Formula	Space group	Case	Theory	Remark	Result
alpha-Al2O3	R-3c	Si on Al's site next to Y on Al's site, charge +1	DFT (r2SCAN)	-	Bader charge of O (mean over 3 atoms 1.5 Å from the defect's centre) -1.62 e; Bader charge of O (mean over 3 atoms 2.8 Å from the defect's centre, the lower in value of 2 sorts there) -1.66 e; Bader charge of O (mean over 3 atoms 2.8 Å from the defect's centre, the higher in value of 2 sorts there) -1.60 e; Bader charge of Al (mean over 2 atoms 2.9 Å from the defect's centre) 2.51 e; Bader charge of Al (mean over 3 atoms 3.0 Å from the defect's centre) 2.51 e; Bader charge of O (mean over 2 atoms 4.3 Å from the defect's centre) -1.67 e
reaction Sc(MeCp)3* + H* → Sc(MeCp)2* + MeCpH* on Al/Sc-terminated Al3Sc(111) precovered with 6.9 H per nm²	-	2.03 nm² cell, MeCpH: 1-methylcyclopentadiene	r2SCAN+rVV10//rev-vdW-DF2	the same calculation in rev-vdW-DF2 missed its lab check on clean surfaces' barriers; the surface itself rearranges; the layer rearranges into a higher form than its reference, and a lower one may exist; the search may have missed a lower arrangement of the layer; the path may rise further; the barrier may be too low, as DFT didn't follow the whole path; only an estimate, as no saddle converged	activation barrier from the separately adsorbed reactants 1.56 eV
interstitial O near the interface of SiO2 on Si(001) under 1.5% biaxial tension	-	0.5 Å into the Si from interface 1, bonded to 2 Si at charge 0	hybrid DFT (HSE06)	one site in one model; shallow levels aren't counted; includes a wider rearrangement of the stack; the defect moves or rebonds away from this site	stable charge across the gap of Si 0.00 e
Co diffusion along the Σ7 (21-30)[0001] symmetric tilt grain boundary in hcp Ru	-	-	DFT (PBEsol)	the same calculation in r2SCAN missed its lab check	energy of the substitutional Co above the most stable state of Co there 0.00 eV; energy of the pair of substitutional Co and a vacancy on Ru sites above the most stable state of Co there 0.95 eV; energy of the Co interstitial or interstitialcy above the most stable state of Co there 0.56 eV
orthorhombic lead zirconate (PbZrO3)	Pbam, #55	Hf-for-Pb substitution (HfPb), 4g Wyckoff position, first coordination shell of 4 oxygen atoms at an average distance of 2.50 Å	DD-RSH-CAM	a further charge may be stable	highest stable charge 2 e; lowest stable charge -1 e
otherwise H-terminated Si(110)	-	band of the Si-H stretch of SiH bonded to three Si (one mode per cell) beside the reacting site before the step SbH3(g) → SbH2* + H* (at two bonded surface atoms (bare Si and bare Si)), in-plane cell area of 1.3 nm²	DFT (PBEsol)	not checked against measurements	infrared intensity (per cell, field normal to the surface) 6.1 km/mol
amorphous form of In2O3	-	O atom (bonded to 4 In; 2.72 Å from the defect) at interstitial H (charge +1; as a hydroxyl; nearest metals In at 2.5 Å, In at 2.6 Å, In at 2.7 Å, In at 2.8 Å and In at 3.0 Å)	DFT (r2SCAN)	such values missed their lab check; a learned potential made the glass; the sign means little, as η is near 1	quadrupole coupling C_Q of ¹⁷O -0.81 MHz; field-gradient asymmetry η 0.99
N* on EtCp-precovered Rh(111) (1.9 EtCp/nm²)	-	in-plane cell area 1.57 nm²	optB88-vdW//rev-vdW-DF2	the same calculation in rev-vdW-DF2 missed its lab check on clean surfaces	formation energy (against NH3(g) and H2(g)) 0.40 eV
cubic Zn4SeS3	P-43m, #215	Ge-for-S substitution (GeS), ordered alloy	r2SCAN with HSE06 band edges	-	zero phonon line (hole capture at charge -1) 1.83 eV; relaxation energy (hole capture at charge -1) 0.38 eV; mean phonon energy (hole capture at charge -1) 21 meV; lower bound on the Huang Rhys factor (hole capture at charge -1) 18.1; classical barrier to nonradiative capture (hole capture at charge -1) 1.35 eV; emission width at 300 K (hole capture at charge -1) 0.34 eV
homogeneous gas-phase protolytic reaction between Ta(OH)2Br3 and H2O producing Ta(OH)3Br2 and HBr	-	-	CCSD(T)//ωB97X-D3(BJ)	the same calculation in ωB97M-V missed its lab check on activation energies; a lower saddle may exist; its basis overbinds saddles with such heavy atoms, so the barrier is probably too low	transition-state enthalpy at 298 K (relative to the separated reactants, singlet path, step 1 of 2) -6.3 kJ/mol
tetragonal titanium aluminide (TiAl)	P4/mmm, #123	L1_0, uniaxial tensile stress along [101] with the remaining stress components relaxed to zero	DFT (r2SCAN)	run without spin, though a magnetic state lies lower at the highest stress	volume change (at 1% tensile strain) 0.6 %; volume change (at 2.5% tensile strain) 1.4 %; volume change (at 5% tensile strain) 2.5 %; volume change (at 7.5% tensile strain) 3.6 %; volume change (at 10% tensile strain) 4.6 %; volume change (at 12.5% tensile strain) 5.3 %
Mo3Si	Pm-3n	S trapped at a vacancy of Mo	r2SCAN+rVV10 on rescaled r2SCAN geometries	not checked against measurements	log10 of the vacancies per host atom needed to trap half of the S (100 °C) -80.4; log10 of the vacancies per host atom needed to trap half of the S (400 °C) -44.7; log10 of the vacancies per host atom needed to trap half of the S (800 °C) -28.1